First-principles data

Compound, Symmetry, Theory, Mixing energy relative to Si3N4 and Ge3N4 in the P63/m structure [meV per atom]
ordered Si0.5Ge2.5N4, Pm, PET-OMat-S (machine-learned potential), 10.33